Calculations on LaEuPd6Au4 [No. 71] with r2SCAN yield a K0 of 127 GPa.
Calculations on Pb2Nb2O7 [No. 36] with r²SCAN+rVV10 yield a heat of formation of -2.42 eV atom⁻¹.
With PBEsol, we obtain for HfSeH2 [No. 160] a Voigt–Reuss–Hill shear modulus of 78.14 GPa, an E_VRH of 191.8 GPa, an elastic stiffness constant C11 of 248.5 GPa, an elastic stiffness constant C12 of 68.59 GPa, an elastic stiffness constant C13 of 40.14 GPa and an elastic stiffness constant C33 of 261.9 GPa.
Calculations on Zn3MoO6 [No. 148] with r2SCAN yield an atomic volume of 10.9 Å3/atom.